formula; case; theory; remark; V 2p3/2 core ionization energy (relative to the vacuum level of the surface with no adsorbate, calibrated using one experimental peak) [eV]
Si(100)-(2×1) with the dangling bond of every dimer atom saturated by one H; "V atom (in C6H18N3V; bonded to 3 N, and to Si of the surface) of the adsorbed product of the step Si-H* + V(NMe2)4 → Si-V(NMe2)3* + HNMe2, coverage 0.85 × 10¹⁴ cm⁻²"; HSE06 ΔSCF on r²SCAN+rVV10 geometries; "its lab check passed, but had no case like this; its calibration, in a metal, may not carry over; the product may have lower forms; about the mean of a spin-split line; less sure for a transition metal in a compound"; 517.96